DFT results

r2SCAN meta-GGA predicts that titanium substituting for hafnium (12-fold site) in As2GeHf6 (P31m, #157) (site fraction 1/18) has a unit-cell parameter a of 7.202 angstrom, a cell length c of 3.804 angstrom, a ⟨d⟩ from the doped site to its 12 NNs of 2.970 angstrom and a ΔV/V (per-atom volumes) of -1.031 %.
r2SCAN+rVV10 gives ordered GeS0.125Se0.875 (Cm, #8) a unit-cell parameter a of 9.031 angstrom, a cell length b of 7.560 angstrom and a cell length c of 10.99 angstrom.
r2SCAN meta-GGA gives AuC2SnZr4 (P-6m2, #187) a unit-cell parameter a of 3.359 angstrom and a cell length c of 14.37 angstrom.
r2SCAN meta-GGA predicts that Fe6Al2B (P-62m) has a unit-cell parameter a of 6.439 angstrom and a cell length c of 2.886 angstrom.